Simulation summary

At the PBEsol on HSE06 geometries level, a Cr dopant on a Ti site (Cr_Ti) in rutile TiO2 (charge -1, spin 3/2, about D2h symmetry, nucleus: Ti with 6 O at 1.93 to 2.02 Å, 3.54 Å from the atom with the most spin, mean of 4 alike) (remark: hardly checked against measurements for such a metal) shows an isotropic part of the ⁴⁷Ti hyperfine tensor of -0.52 MHz and a ⁴⁷Ti anisotropic hyperfine coupling b (A∥ = a + 2b) of -0.18 MHz.

According to HSE06 hybrid DFT, Si on In's site next to interstitial H in zinc-blende InP (space group F-43m) (charge +1, spin 1/2, about C3v symmetry, nucleus: Si with 1 H at 1.75 Å and 3 P at 2.27 Å, part of the defect, 3.33 Å from the atom with the most spin) (remark: this charge is never the stable one; the isotropic part lacks core polarization) has an isotropic hyperfine interaction with the ²⁹Si nucleus of -382 MHz and an axial component b of the ²⁹Si hyperfine tensor (A∥ = a + 2b) of -44.7 MHz.

According to LAK on r2SCAN geometries, cubic SrTiO3 (Pm-3m) with Ce on 3.7% of the Ti sites (6.2×10²⁰ cm⁻³) (periodic array of neutral dopants, at the undoped r2SCAN lattice, no spin-orbit coupling) (remark: not checked against measurements; forms that distort the whole host were lower) has a mean energy of the Ce f level in the conduction band (above the valence band edge) of 3.54 eV, a bottom of the Ce f level in the conduction band (above the valence band edge) of 3.01 eV, a top of the Ce f level in the conduction band (above the valence band edge) of 4.13 eV, a filling of the Ce f level in the conduction band of 0.0 % and a share on Ce of the Ce f level in the conduction band of 57 %.

At the PBEsol on r2SCAN geometries level, a C vacancy (4.4 Å into the electrode from the electrode's outer plane; nearest its centre are Ta at 2.3 Å, Ta at 2.3 Å and Ta at 2.3 Å) in a stack of TaC(001)/m-HfO2(001)/TaC(001) stack (remark: atoms' shifts narrowly missed their lab check; one small model of the interface; the stack has a lower, rebuilt form) shows an average initial-state Ta 4f BE shift due to the defect for 3 atoms 2.3 Å from its center of -0.17 eV, an average initial-state Ta 4f BE shift due to the defect for 3 atoms 2.4 Å from its center of -0.19 eV, an average initial-state C 1s BE shift due to the defect for 3 atoms 3.1 Å from its center of 0.07 eV and an average initial-state C 1s BE shift due to the defect for 8 atoms 3.2 Å from its center of 0.05 eV.

At the rev-vdW-DF2 level, an ordered monolayer of the alcohol C4H10O (R-OH → RO* + ½ H2, R = butyl) on clean Cu(100) single-crystal surface (remark: this kind of calculation missed its lab check) shows a most favourable monolayer density in terms of energy per molecule (of 3.94, 4.51 and 5.26) of 4.51 molecules/nm².

At the B3LYP-D4/C-PCM level, the reaction intermediate of aqueous Mo–N bond cleavage by HF in MoO2(OH)-NHMoO2OH, a molecular cluster representing the oxidized surface of Mo nitride (3 further explicit waters, etchant at 1 mol/L, a path on which the metal first binds the new group; at this point: with the bond whole and a new group other than water on the metal) shows a d(Mo–N) for the bond to the leaving group of 2.182 Å, a Mo–F distance to the incoming group of 1.902 Å and an angle θ between the newly formed bond and the bond to the leaving group (LG) of 154 deg.

At the LAK on r2SCAN geometries level, an In atom (bonded to 5 O at 2.07 to 2.30 Å) in amorphous In-Zn oxide (In:Zn = 5:1) (defect-free, quenched sample 7) (remark: such values missed their lab check, which had only other elements; a learned potential made the glass) shows a ¹¹⁵In NQCC (C_Q) of -268 MHz.

At the PBEsol ΔSCF on r2SCAN+rVV10 geometries level, a Si atom (in Cl2Si; bonded to 2 Cl, and to 3 Rh of the surface) of reacted SiHCl3 (split into Cl2Si (on Rh), H (on Rh) and Cl (on Rh)) on uncovered (111) face of rhodium (areal coverage of 1.01 per square nanometer) (remark: its lab check passed, but had no case like this; other products may be lower) shows a Si 2p3/2 core-level binding energy relative to EF (calibrated against one experimental peak) of 100.42 eV.

According to G0W0@ωB97X-D3(BJ)//ωB97X-D3(BJ), gaseous TiCl4(py) (name: tetrachloro(pyridine)titanium) (remark: not checked against measurements) has an EB of occupied level 19 (numbered from the HOMO, degenerate levels grouped) of 18.7 eV, an EB of occupied level 20 (numbered from the HOMO, degenerate levels grouped) of 21.5 eV, an EB of occupied level 21 (numbered from the HOMO, degenerate levels grouped) of 24.2 eV, an EB of occupied level 22 (numbered from the HOMO, degenerate levels grouped) of 24.6 eV, an EB of occupied level 23 (numbered from the HOMO, degenerate levels grouped) of 24.8 eV and an EB of occupied level 24 (numbered from the HOMO, degenerate levels grouped) of 25.0 eV.

According to LDA on r2SCAN+rVV10 geometries, a shorted capacitor of tetragonal (P4mm) BaTiO3 (001) between Al(001) electrodes (17 cation planes thick, ending in BaO, fcc Al strained to fit the film, started as one domain, polarity named as it started) (remark: not checked against measurements; the film split into two opposed domains, so its polarization and field are only means; an electrode reconstructed; sensitive to spin; carriers spilled into the film in r2SCAN+rVV10, so barriers and fields reflect a pinned band edge, not the interface; rough, as the potential in the film isn't linear) has an electric field across the film thickness (negative when opposing the polarisation) of 0.0 MV/cm.

At the r2SCAN on HSE06 geometries level, the complex formed by an Y dopant on an Al site and a C dopant on an Al site (Y_Al–C_Al) in α-Al2O3 (space group R-3c, #167) (charge 0, spin 1/2, about C1 symmetry, nucleus: Al with 6 O at 1.78 to 2.18 Å, 3.16 Å from the atom with the most spin, mean of 2 alike) shows a net unpaired spin inside the atomic Voronoi polyhedron of 0.007 electrons.

According to PBEsol on HSE06 geometries, the complex formed by a Si dopant on a Hf site and an Al dopant on a Hf site (Si_Hf–Al_Hf) in ferroelectric orthorhombic HfO2 (charge 0, spin 1/2, about C1 symmetry, nucleus: Hf with 7 O at 2.04 to 2.25 Å, 2.25 Å from the atom with the most spin) (remark: a lower, rearranged state exists; the electron may be partly the host's own) has a net unpaired spin inside the atomic Voronoi polyhedron of -0.006 electrons.

At the r2SCAN+rVV10//rev-vdW-DF2 level, the surface reaction N2O_ads → N2_ads + O_ads on Ir(111) with 2.9 × 10¹⁴ cm⁻² of preadsorbed CH2CHCH2 (slab area 1.03 × 10⁻¹⁴ cm² per cell) (remark: not checked against measurements) shows a ΔE_rxn (species adsorbed separately) of -2.07 eV.

At the transition-state theory on HSE06-D3(BJ)//r2SCAN+rVV10 level, the etch step (*Si)(*SiH)2Si• + CF4(g) → (*Si)(*SiH)2SiF + CF3(g) (the dangling bond taking F from CF4) on Si(110), with one H on each top Si atom (1.25 nm² cell) (remark: this method missed its lab check on barriers; semilocal DFT tends to lower or remove radicals' barriers) shows a log10 of the reaction rate per free site in s⁻¹ from the gas phase at 1 Torr and 25 °C of -21.4, a log10 of the reaction rate per free site in s⁻¹ from the gas phase at 1 Torr and 250 °C of -10.7, a log10 of the reaction rate per free site in s⁻¹ from the gas phase at 1 Torr and 600 °C of -4.8 and a log10 of the rate constant in s⁻¹ for passage from the adsorbed state through the TS at 25 °C of -13.0.

At the CCSD(T)//ωB97X-D3(BJ) level, the gas-phase ion-pair formation e⁻ + Zn(Me-amd) → Zn⁺ + Me-amd⁻ + e⁻ (Me-amd: N,N'-dimethylacetamidinato) (remark: not checked against measurements) shows a 0 K thermochemical limit for the reaction of 9.03 eV.

At the HSE06-D3(BJ)//r2SCAN+rVV10 level, the reaction Hf(en)* + 4 F* → Hf vacancy + HfF4(en)(g) (en = ethylenediamine) at a top Hf atom (originally bonded to 6 F) on HfF4 (100) surface (periodic surface cell, 1.52 nm² in area) (remark: not checked against measurements) shows a desorption energy of the volatile etch product of 4.15 eV.

According to r2SCAN with HSE06 band edges, a Nb dopant on a Mg site (Nb_Mg) in MgAl2O4 spinel (space group Fd-3m, #227) (remark: less sure for a partly filled d or f shell; an unsure finite-size correction; the host's gap may be too narrow) has a (3+/2+) thermodynamic transition level above the valence band edge of 3.10 eV and a (3+/2+) thermodynamic transition level below the conduction band edge of 4.08 eV.

At the RPBE//r2SCAN+rVV10 level, the reaction Mg(SMe2)* + 2 Cl* → Mg vacancy + MgCl2(SMe2)(g) at a top Mg atom (originally bonded to 5 Cl) on MgCl2 (10-14) surface (periodic surface cell, 1.56 nm² in area) (remark: not checked against measurements) shows a desorption energy of the volatile etch product of 1.57 eV.

According to ωB97M-V/C-PCM//B3LYP-D4, the aqueous cleavage of the Ti-N bond of Ti(OH)3-NHTi(OH)3 (a cluster model of the oxidised surface of a nitride of Ti) by NH3 (3 further explicit waters, etchant at 1 mol/L, a path on which the metal first binds the new group) (remark: this method missed its lab check; no saddle was found, so a constrained structure stands in for it; includes the metal's uptake of water; the metal may hold too few waters; forms with a further bridge, which can be much lower, were left out) has a Gibbs free energy of TS2 (Ti–N bond cleavage) relative to the separated reactants at 25 °C of -33.5 kJ mol⁻¹.

At the TASK on r2SCAN geometries level, Ce-doped InGaZnO4 (R3m, 11.1% of Zn sites substituted, 1.4×10²¹ cm⁻³) (crystal with separate Ga and Zn layers, neutral dopants in a periodic supercell, undoped r2SCAN lattice parameters, without SOC) (remark: not checked against measurements) shows a doped-to-undoped band velocity ratio at the Fermi surface, corrected for supercell band folding of 0.97, a spectral weight of the unfolded band at the Fermi surface of 90 %, a contribution of cerium orbitals to the band on the Fermi surface (FS) of 5.2 % and a host band weight on the substitution site before doping (at the Fermi surface) of 0.8 %.

According to optB88-vdW on rev-vdW-DF2 geometries, an ordered monolayer of the sulfonic acid C10H5F17O3S (R-SO3H → RSO3* + ½ H2, R = 1H,1H,2H,2H-perfluorodecyl) on bare TiN(100) (2.8 molecules per nm², 1 per cell) (remark: this kind of calculation missed its lab check; such changes were mostly too negative; noisy by about 0.05 eV) has a ΔΦ of 1.52 eV.

At the r2SCAN+rVV10 level, the etch step F2(g) → F (on a further I) + F (on a further I), with none of the surface's bonds parted, and I-I formed (the first reaction of F2 near the Ge-Ge dimer bond of (*Ge)2(*GeI)GeI) on Ge(100)-(2×1), with one I on each dimer atom (1.28 nm² cell) (remark: this method missed its lab check on barriers; another bond may react more easily; no saddle was found) shows an activation energy Ea referenced to the path's starting point of 0.00 eV.

According to harmonic transition-state theory on optB88-vdW//rev-vdW-DF2, the reaction AlH3(N(CH3)3)* → AlH2(N(CH3)3)* + H* on Ru(0001) precovered with 11.8 F per nm² (1.02 nm² cell) (remark: the same calculation in rev-vdW-DF2 missed its lab check on clean surfaces' barriers; the saddle has no imaginary mode on a rigid slab; any barrier to entering the layer is left out; the saddle is mainly another motion than the bond's breaking; may be too fast, as any rise to the separated fragments isn't counted) has a log₁₀ of the reaction probability per gas-surface collision at 300 °C, without blocking by the layer of 0.0.

At the r2SCAN+rVV10 level, the reaction Ga(CH3)3(g) → Ga(CH3)2* + CH3* (dissociative adsorption; Ga(CH3)2 goes to the N atom and CH3 to the Ga atom) at two bonded surface atoms (bare Ga and bare N) on bare In0.25Ga0.75N(10-10) surface (slab model with a 1.39 nm² lateral cell) (remark: one random arrangement of the alloy; the saddle may be that of another motion) shows a Bader atomic charge Q(N) of the reacting atom in the transition-state structure of -1.62 e and a Bader atomic charge Q(C) of the reacting atom in the transition-state structure of -0.43 e.